Simulation summary

Formula	Symmetry	System	Method	Volume [Å³/atom]
CsKRb$_2$Li$_4$Te$_4$	I4mm	(001) in-plane biaxial strain of -0.75%	DFT-r2SCAN	32.6